Compound; Space group; System; Theory; Remark; ⁹¹Zr anisotropic hyperfine coupling constant b (A∥ = a + 2b) [MHz]
ordered Hf₀.₅Zr₀.₅O₂; Pc; tungsten-on-hafnium substitution complexed with a vacant oxygen site (WHf–VO), polar orthorhombic phase, Hf and Zr in alternate (001) planes, charge 0, spin 1, on the O site with 2 Hf and 2 Zr at a mean 2.19 Å, about C1 symmetry, nucleus: Zr with 7 O at 2.04 to 2.29 Å, 3.46 Å from the atom with the most spin; DD-PBE0 on HSE06 geometries; "hardly checked against measurements for such a metal; the isotropic part lacks core polarization"; -0.33
monoclinic ZrO₂; P2₁/c; chlorine-on-oxygen substitution complexed with a lanthanum-on-zirconium substitution (ClO–LaZr), charge +1, spin 1/2, on the O site with 3 Zr at a mean 2.09 Å, about C1 symmetry, nucleus: Zr with 6 O at 2.03 to 2.32 Å and 1 Cl at 2.49 Å, 2.32 Å from the atom with the most spin; DD-PBE0 on HSE06 geometries; "this charge is never the stable one; the isotropic part lacks core polarization"; -0.35